Calculated properties

According to PET-OMat-S (machine-learned potential), VCr5RhNi (space group Pmm2, no. 25) (remark: without LO-TO splitting) has a top optical phonon of 294 cm-1.
At the MACE-MPA-0 (machine-learned potential) level, PtCoNiSi6 (space group Imm2, no. 44) shows a lowest optical phonon at the zone centre (negative if imaginary) of 77.27 cm⁻¹.
At the MACE-MPA-0 (machine-learned potential) level, Y3FeIn5 (space group P-62m) (remark: not the ground state) shows a bulk modulus of 62 GPa.
According to PBEsol, TiPt2Al (space group Fm-3m) has a density of states within about 0.2 eV of the Fermi level of 0.841 states/eV per atom and a mean Fermi velocity of 3.857 10⁵ m/s.
At the r2SCAN level, Ir2As3N (space group P2_1, no. 4) (constrained to the Ir2P3N lattice) (remark: doubtful: the result may have an error that comes from the set-up or the analysis) shows a mean distance from the As site to its first shell of neighbours of 2.235 Å.
At the SCAN level, Hf2Ir2Co2SnAl (space group P-4m2, no. 115) shows a net moment of 0.38 μB/atom.
According to PBEsol, TaAu6Ni (space group P4/mmm, no. 123) has a density of states within about 0.4 eV of the Fermi level of 1.077 states/eV per atom.
According to PBEsol, CoPd3Pt3 (space group R3m, no. 160) (spin-unpolarized) has a density of states within about 0.4 eV of the Fermi level of 1.772 states/eV per atom.
At the rev-vdW-DF2 level, BaB2O3F2 (space group P31m, no. 157) shows a calculated band gap of 7.23 eV.
At the PBEsol level, Hf3NbC2Si2 (space group P3m1, no. 156) shows a volume of 14.8 Å³/atom.
According to WC, Sn3Ge12Pb (space group P3m1, no. 156) (uniaxial [11-20] strain of -0.5%) has a calculated band gap of 0.00 eV.
At the mBEEF level, VMo2Si3C6 (space group P3m1) (+1% uniaxial strain along [1-100]) shows a density of states within about 0.4 eV of the Fermi level of 0.297 states/eV per atom, an energy relative to the unstrained cell of 0.985 meV/atom and a uniaxial stress, positive in tension of 2.905 GPa.
At the LDA level, In2Al2P3Sb (space group R3m, no. 160) (-2% equibiaxial strain in (11-20)) shows a density of states within about 0.2 eV of the Fermi level of 0.072 states/eV per atom.
According to PBEsol, CuAg7 (space group I4/mmm, no. 139) (remark: doubtful: the k-mesh, or the interpolation on it, may be too coarse) has a mean distance to the nearest neighbour of 2.817 Å, a lattice constant a of 5.731 Å and a lattice constant c of 7.826 Å.
At the r2SCAN level, TaO2 (space group P2_1/c, no. 14) shows an energy of formation of -2.85 eV/atom.
At the HSE06 level, Cu3TaS3Te (space group R3m) (+2% uniaxial strain along [1-100], other dimensions held) shows a calculated band gap of 2.51 eV.
At the rVV10 level, C11H13ClN2O (space group P-1, no. 2) (+1.5% [100] uniaxial strain, lateral dimensions fixed) (remark: doubtful: the cell isn't fully relaxed) shows a hole mass (harmonic mean over directions) of 4.041 m_e, an energy relative to the unstrained cell of 0.159 meV/atom and a uniaxial stress, positive in tension of 0.291 GPa.
According to PBEsol, MnFe4Co2Pd (space group I4/mmm, no. 139) (remark: without LO-TO splitting) has a top optical phonon of 325 cm-1.
According to HSE06, NiSiS (space group Pca21) has a calculated band gap of 0.81 eV.
According to LMBJ, Mg2ZnHgSSe3 (space group Pm, no. 6) (under an applied pressure of 4 GPa) has a mean electron mass of 0.21 m_e.
According to PET-OMat-S (machine-learned potential), MgCoCu2B (space group P4/mmm, no. 123) has an elastic constant C44 of 35.34 GPa, a Poisson's ratio (Hill average) of 0.319, a longitudinal speed of sound in a polycrystal of 5.778 km/s, a transverse speed of sound in a polycrystal of 2.977 km/s and an elastic Debye temperature of 432.2 K.
According to PBEsol, CuAl2O4 spinel (uniaxial [001] strain of +1%) has a density of states within about 0.4 eV of the Fermi level of 0.481 states/eV per atom, a spin polarisation near the Fermi level of -69.98 %, a largest spin moment on one atom of 0.634 μB, an energy relative to the unstrained cell of 0.195 meV/atom and a uniaxial stress, positive in tension of 0.928 GPa.
According to GAM, NbWCo3 (space group Cc, no. 9) has a density of states within about 0.2 eV of the Fermi level of 0.916 states/eV per atom.
At the r2SCAN+rVV10 level, Mo2SbTe3 (space group P-3m1, no. 164) shows a calculated band gap of 0.00 eV.